With PBE+D3(BJ), we obtain for VSnSe4 (space group P2/m) a shortest center-to-vertex distance in the V coordination polyhedron of 2.485 Å and a maximum first-shell bond length around vanadium of 2.524 Å.